Simulation summary

Calculations on a C atom (in a molecule with no bond to the surface; bonded to H, N and C; one of 2 alike) of intact adsorbed pyrrole on α-cristobalite SiO₂(101) with 4.9 Q³ silanols/nm² (adsorbate coverage of 0.61 per nm²) with r2SCAN on r2SCAN+rVV10 geometries yield a Bader charge of C (ground state) of 0.36 e, a Bader charge of C (with the core hole, counting its charge) of -0.78 e and an adsorbate's gain of Bader electrons with the core hole (which overstates the charge transfer) of 0.07.
Calculations on a C atom (in C8H10O2Ru; bonded to 3 C and Ru; one of 2 alike) of the adsorbed product of the step Ru(dmbd)(CO)3 → Ru(dmbd)(CO)2* + CO (dmbd = 2,3-dimethylbutadiene) on hydroxylated α-Al2O3(0001), with 15.3 bridging OH per nm² (coverage 0.73 per nm²) with r2SCAN on r2SCAN+rVV10 geometries (remark: the product may have lower forms) yield a Bader charge of C (ground state) of -0.10 e, a Bader charge of C (with the core hole, counting its charge) of -1.18 e and an adsorbate's gain of Bader electrons with the core hole (which overstates the charge transfer) of 0.15.